Simulation summary

PBEsol predicts that Ti₂PbCN₂ in P3m1, #156 (on the lattice of Ti2NiCN2) has a ⟨d_NN⟩ of 2.082 angstrom and an average of the 3 shortest interatomic distances from the Pb site of 2.281 angstrom.
r2SCAN+D4 gives ordered In₀.₅Ga₀.₅S₀.₂₅Se₀.₇₅ in P3m1, #156 (+0.5% uniaxial strain along [1-100]) a volume per atom of 26.4 Å3/atom.
rigid-ion Morse (force field) gives columbite TiO₂ (-0.5% uniaxial strain along [001]) an elastic strain energy of 0.267 meV per atom and a uniaxial stress (+ tensile, − compressive) of -1.629 GPa.
LDA predicts that TaWS₂Se₂ in P3m1, #156 (remark: doubtful: the average over energy may be far from the value at the Fermi level itself, and can even change the other way) has a DOS within ~0.2 eV of E_F of 0.439 states/eV per atom.
RPBE predicts that a 2D form of HfSnS₂Te₂ (-3% uniaxial strain in its plane, at right angles to a shortest lattice vector) has a calculated E_gap of 0.00 eV.
rev-vdW-DF2 predicts that SnZnTe2 in P-6m2 (remark: doubtful: it includes the strain energy of another functional's geometry) has a formation energy from the elements of -0.21 eV/atom.
PBE gives Ba₂ScNbO₆ in Pmm2, #25 (+1.2% biaxial strain in the (010) plane) a calculated minimum direct band gap of 1.519 eV.
WC predicts that LiYF4 in R-3m has an average electron effective mass of 0.61 m0.
PET-OMAD-S (machine-learned potential) gives Mo₂Ti₂CN₃ in R3m, #160 a volume per atom of 9.7 Å3/atom.
PET-MAD-S 1.6 (machine-learned potential) gives YIn₂N₃ in P3̄m1, #164 (on the lattice of YSc2N3) a bulk modulus B_0 of 236 GPa.
Experimentally, BiAsO4 (phase not stated) has a formation enthalpy of -795.21 kJ/mol (298.15 K). PBE+D4 predicts that BiAsO4 in P21/c has a formation energy from the elements of -1.17 eV/atom.
LDA predicts that TiWN₂ in R3̄m, #166 (at 1.5 GPa) has a DOS within ~0.2 eV of E_F of 0.521 states/eV per atom and a Fermi-surface average of v_F of 6.073 10⁵ m/s.
r2SCAN predicts that a 2D form of Mo₃Se₅Te has a calculated E_gap of 1.45 eV.
PBE+D3 predicts that tetragonal LiInO₂ (-3.6% biaxial strain in the (001) plane) has a calculated minimum direct band gap of 2.306 eV.
SCAN predicts that TiWIr2 in P4/mmm has a DOS within ~0.2 eV of E_F of 0.707 states/eV per atom and a Fermi-surface average of v_F of 4.973 10⁵ m/s.
rev-vdW-DF2 predicts that Fe₂AsBr in P6̄m2, #187 (at 10 GPa) has a magnetization M of 0.84 μ_B/atom.